{"compound": "Zr2NiGa3", "space_group": "Cm", "method": "DFT (r2SCAN)", "r2SCAN resistivity of a square wire of width 8 nm at 300 K, including any spin-orbit correction [uOhm cm]": 56.4, "electron transport relaxation time τtr at 300 K (Drude model, r2SCAN, incl. any SOC correction) [fs]": 10.9, "phonon-limited resistivity at 77 K from the Ziman formula (r2SCAN, including any spin-orbit correction) [uOhm cm]": 6.79, "Drude plasma frequency from r2SCAN, SOC-corrected where applicable [eV]": 3.29, "phonon-limited TCR at 300 K (r2SCAN, including any SOC correction) [% per K]": 0.358, "resistivity anisotropy ρ_max/ρ_min": 1.75}
{"compound": "CrB-type VB", "method": "DFT (r2SCAN)", "r2SCAN resistivity of a square wire of width 8 nm at 300 K, including any spin-orbit correction [uOhm cm]": 22.2, "electron transport relaxation time τtr at 300 K (Drude model, r2SCAN, incl. any SOC correction) [fs]": 28.2, "phonon-limited resistivity at 77 K from the Ziman formula (r2SCAN, including any spin-orbit correction) [uOhm cm]": 0.36, "Drude plasma frequency from r2SCAN, SOC-corrected where applicable [eV]": 4.15, "phonon-limited TCR at 300 K (r2SCAN, including any SOC correction) [% per K]": 0.494, "r2SCAN electrical resistivity anisotropy ratio (max/min, including any SOC correction)": 1.52}
{"compound": "Sc2AsSe", "space_group": "P63/mmc, #194", "method": "DFT (r2SCAN)", "r2SCAN resistivity of a square wire of width 8 nm at 300 K, including any spin-orbit correction [uOhm cm]": 31.9, "electron transport relaxation time τtr at 300 K (Drude model, r2SCAN, incl. any SOC correction) [fs]": 14.1, "phonon-limited resistivity at 77 K from the Ziman formula (r2SCAN, including any spin-orbit correction) [uOhm cm]": 2.99, "Drude plasma frequency from r2SCAN, SOC-corrected where applicable [eV]": 3.61, "phonon-limited TCR at 300 K (r2SCAN, including any SOC correction) [% per K]": 0.381, "r2SCAN electrical resistivity anisotropy ratio (max/min, including any SOC correction)": 3.86}
{"compound": "Co2Al2Si", "space_group": "P-3m1", "method": "DFT (r2SCAN)", "r2SCAN resistivity of a square wire of width 8 nm at 300 K, including any spin-orbit correction [uOhm cm]": 19.9, "electron transport relaxation time τtr at 300 K (Drude model, r2SCAN, incl. any SOC correction) [fs]": 16.4, "phonon-limited resistivity at 77 K from the Ziman formula (r2SCAN, including any spin-orbit correction) [uOhm cm]": 1.00, "Drude plasma frequency from r2SCAN, SOC-corrected where applicable [eV]": 5.02, "phonon-limited TCR at 300 K (r2SCAN, including any SOC correction) [% per K]": 0.404, "r2SCAN electrical resistivity anisotropy ratio (max/min, including any SOC correction)": 1.55}
{"compound": "rock-salt YAs", "space_group": "Fm-3m", "method": "DFT (r2SCAN)", "r2SCAN resistivity of a square wire of width 8 nm at 300 K, including any spin-orbit correction [uOhm cm]": 132.6, "electron transport relaxation time τtr at 300 K (Drude model, r2SCAN, incl. any SOC correction) [fs]": 46.3, "phonon-limited resistivity at 77 K from the Ziman formula (r2SCAN, including any spin-orbit correction) [uOhm cm]": 4.54, "Drude plasma frequency from r2SCAN, SOC-corrected where applicable [eV]": 1.72, "phonon-limited TCR at 300 K (r2SCAN, including any SOC correction) [% per K]": 0.371, "r2SCAN electrical resistivity anisotropy ratio (max/min, including any SOC correction)": 1.00}
{"compound": "Y2NiZnSi2", "space_group": "Pmm2, #25", "method": "DFT (r2SCAN)", "r2SCAN resistivity of a square wire of width 8 nm at 300 K, including any spin-orbit correction [uOhm cm]": 35.9, "electron transport relaxation time τtr at 300 K (Drude model, r2SCAN, incl. any SOC correction) [fs]": 10.9, "phonon-limited resistivity at 77 K from the Ziman formula (r2SCAN, including any spin-orbit correction) [uOhm cm]": 4.43, "Drude plasma frequency from r2SCAN, SOC-corrected where applicable [eV]": 3.85, "phonon-limited TCR at 300 K (r2SCAN, including any SOC correction) [% per K]": 0.371, "r2SCAN electrical resistivity anisotropy ratio (max/min, including any SOC correction)": 1.72}
{"compound": "Ti4GeN2", "space_group": "Cmcm, #63", "method": "DFT (r2SCAN)", "r2SCAN resistivity of a square wire of width 8 nm at 300 K, including any spin-orbit correction [uOhm cm]": 37.5, "electron transport relaxation time τtr at 300 K (Drude model, r2SCAN, incl. any SOC correction) [fs]": 13.1, "phonon-limited resistivity at 77 K from the Ziman formula (r2SCAN, including any spin-orbit correction) [uOhm cm]": 3.46, "Drude plasma frequency from r2SCAN, SOC-corrected where applicable [eV]": 2.93, "phonon-limited TCR at 300 K (r2SCAN, including any SOC correction) [% per K]": 0.431, "resistivity anisotropy ρ_max/ρ_min": 2.95}
{"compound": "Ti3RhC2", "space_group": "P63/mmc", "method": "DFT (r2SCAN)", "r2SCAN resistivity of a square wire of width 8 nm at 300 K, including any spin-orbit correction [uOhm cm]": 26.1, "Drude relaxation time at 300 K [fs]": 19.3, "phonon-limited resistivity at 77 K from the Ziman formula (r2SCAN, including any spin-orbit correction) [uOhm cm]": 2.43, "intraband plasma energy at the r2SCAN level [eV]": 3.82, "phonon-limited TCR at 300 K (r2SCAN, including any SOC correction) [% per K]": 0.398, "r2SCAN electrical resistivity anisotropy ratio (max/min, including any SOC correction)": 2.20}
{"compound": "C54-TiSi2", "method": "DFT (r2SCAN)", "r2SCAN resistivity of a square wire of width 8 nm at 300 K, including any spin-orbit correction [uOhm cm]": 22.4, "electron transport relaxation time τtr at 300 K (Drude model, r2SCAN, incl. any SOC correction) [fs]": 15.5, "phonon-limited resistivity at 77 K from the Ziman formula (r2SCAN, including any spin-orbit correction) [uOhm cm]": 0.73, "Drude plasma frequency from r2SCAN, SOC-corrected where applicable [eV]": 5.32, "phonon-limited TCR at 300 K (r2SCAN, including any SOC correction) [% per K]": 0.424, "r2SCAN electrical resistivity anisotropy ratio (max/min, including any SOC correction)": 1.13}
{"compound": "YZr2Ru3", "space_group": "P-3m1, #164", "system": "spin-orbit: if heavy", "method": "DFT (r2SCAN)", "r2SCAN resistivity of a square wire of width 8 nm at 300 K, including any spin-orbit correction [uOhm cm]": 20.6}
{"compound": "V7Pd", "space_group": "Im-3m, #229", "system": "spin-orbit: if heavy", "method": "DFT (r2SCAN)", "r2SCAN resistivity of a square wire of width 8 nm at 300 K, including any spin-orbit correction [uOhm cm]": 46.0}
{"compound": "Cu4Zn3Ga2", "space_group": "R-3m", "method": "DFT (r2SCAN)", "r2SCAN resistivity of a square wire of width 8 nm at 300 K, including any spin-orbit correction [uOhm cm]": 17.0, "electron transport relaxation time τtr at 300 K (Drude model, r2SCAN, incl. any SOC correction) [fs]": 10.8, "phonon-limited resistivity at 77 K from the Ziman formula (r2SCAN, including any spin-orbit correction) [uOhm cm]": 1.31, "Drude plasma frequency from r2SCAN, SOC-corrected where applicable [eV]": 8.04, "temperature coefficient of the phonon-limited resistivity at 300 K [% per K]": 0.352, "r2SCAN electrical resistivity anisotropy ratio (max/min, including any SOC correction)": 1.25}
{"compound": "CaSc4O6", "space_group": "C2/m, #12", "system": "spin-orbit: if heavy", "method": "DFT (r2SCAN)", "r2SCAN resistivity of a square wire of width 8 nm at 300 K, including any spin-orbit correction [uOhm cm]": 49.4}
{"compound": "NbCuAl", "space_group": "Amm2", "method": "DFT (r2SCAN)", "r2SCAN resistivity of a square wire of width 8 nm at 300 K, including any spin-orbit correction [uOhm cm]": 55.7, "electron transport relaxation time τtr at 300 K (Drude model, r2SCAN, incl. any SOC correction) [fs]": 14.9, "phonon-limited resistivity at 77 K from the Ziman formula (r2SCAN, including any spin-orbit correction) [uOhm cm]": 7.75, "Drude plasma frequency from r2SCAN, SOC-corrected where applicable [eV]": 2.34, "phonon-limited TCR at 300 K (r2SCAN, including any SOC correction) [% per K]": 0.375, "resistivity anisotropy ρ_max/ρ_min": 2.23}
{"compound": "Nd2Zn2Ga3", "space_group": "Cmcm", "system": "spin-orbit: if heavy", "method": "DFT (r2SCAN)", "r2SCAN resistivity of a square wire of width 8 nm at 300 K, including any spin-orbit correction [uOhm cm]": 36.9}
{"compound": "ScMg8", "space_group": "I4/mmm, #139", "method": "DFT (r2SCAN)", "r2SCAN resistivity of a square wire of width 8 nm at 300 K, including any spin-orbit correction [uOhm cm]": 24.1, "electron transport relaxation time τtr at 300 K (Drude model, r2SCAN, incl. any SOC correction) [fs]": 18.3, "phonon-limited resistivity at 77 K from the Ziman formula (r2SCAN, including any spin-orbit correction) [uOhm cm]": 1.56, "Drude plasma frequency from r2SCAN, SOC-corrected where applicable [eV]": 4.87, "phonon-limited TCR at 300 K (r2SCAN, including any SOC correction) [% per K]": 0.371, "resistivity anisotropy ρ_max/ρ_min": 1.39}